Computed values

Ga2InAg3Te6 (C2) by AM05 (remark: doubtful: it includes the strain energy of another functional's geometry) → mixing energy relative to AgGaTe2 and AgInTe2 in the P-4m2 structure -0.889 meV per atom